## Ti5Ge2Ta2N10 in P-3m1
DFT (r2SCAN) results
formation energy: -1.35 eV/atom

## TiNi₁₂Zn₃ in Im-3m
DFT (r2SCAN) results
formation energy: -0.21 eV/atom

## CsZr₅N₆ in P6₃/mmc
r2SCAN+rVV10 results
formation energy: -1.75 eV/atom

## Mo₄Cr₄Mn₄Si₂₃ in C2
DFT (r2SCAN) results
net magnetic moment: 0.00 μB/atom

## SrAgSi in P-6m2
DFT-PBEsol results
net magnetic moment: 0.00 μB/atom

## SrCa₆Zn₈Os(CO₃)₁₆ in R-3
hybrid DFT (HSE06) results
calculated band gap with spin-orbit coupling: 2.68 eV

## ZnGa₂GeP₄ in I-42m
hybrid DFT (HSE06) results
volume: 20.2 Å³/atom

## NaHf₂N₃ in Fddd
DFT (r2SCAN) results
volume: 12.0 Å³/atom

## NaCu₃O₄ in Pmmm
DFT (r2SCAN) results
remark: the magnetic order is undecided
largest atomic moment: 0.42 μB
magnetisation: 0.00 T
size of the spin polarisation at Fermi level: 0.00 %
lead of parallel spins over the best other order: -3 meV per magnetic atom

## TlLaSe₂ in P6₃/mmc
hybrid DFT (HSE06) results
calculated band gap: 2.30 eV

## SiS2F12 in R-3
r2SCAN+rVV10 results
volume: 12.9 Å³/atom

## CsMg₂(BF₄)₅ in P-1
DFT (r2SCAN) results
formation energy: -3.27 eV/atom

## In₂SiF₆ in C2/m
DFT (r2SCAN) results
net magnetic moment: 0.00 μB/atom

## Mg₉PdSi₁₀P₂₀ in I-4
G0W0 with spin-orbit coupling results
calculated band gap: 1.18 eV

## ordered Ga₀.₅Al₀.₅O in R-3m
DFT (r2SCAN) results
density: 5.19 g/cm³
energy above competing phases: 97 meV/atom
cohesive energy: 5.44 eV/atom
states at Fermi level: 0.01 per eV per atom

## Sc₄ZrN₅ in Cmmm, (110) surface
DFT (r2SCAN) results
surface energy: 1.78 J/m2

## Hf₃Ni₃Sb₄ in I-43d
DFT (r2SCAN) results
density: 10.78 g/cm³
energy above competing phases: 52 meV/atom
cohesive energy: 4.93 eV/atom

## Pt₂Ga₂Al in P-4c2
r2SCAN+rVV10 results
calculated band gap: 0.00 eV

## PbCdTeO₆ in P321
DFT (r2SCAN) results
shear modulus: 48 GPa
Young's modulus: 127 GPa

## MgSc₆C₂O₆ in Fmmm
DFT (r2SCAN) results
formation energy: -2.78 eV/atom

## Lu₂NiAl in Fm-3m, (311) surface
DFT (r2SCAN) results
work function: 3.30 eV

## Li₂CaOS in P6₃/mmc
r2SCAN+rVV10 results
density: 2.20 g/cm³
energy above competing phases: 41 meV/atom
cohesive energy: 4.45 eV/atom

## NdNi2Si2 in I4/mmm, (103) surface
RPBE results
adsorption energy of whole N2 in RPBE: -0.29 eV

## LiTi₂O₄ spinel, (310) surface
DFT (r2SCAN) results
surface energy: 1.31 J/m2